Simulation summary

MEAM (force field) predicts that tetragonal Mn4Fe in I4/m, No. 87 (remark: doubtful: it relaxed to a cell whose proportions differ from the given one's by over 8%) has a shear modulus (Hill average) of 53.29 GPa, a Young's modulus (Hill average) of 142.1 GPa, an elastic constant C11 of 216.8 GPa, an elastic constant C12 of 84.21 GPa, an elastic constant C13 of 125.3 GPa and an elastic constant C33 of 173.6 GPa.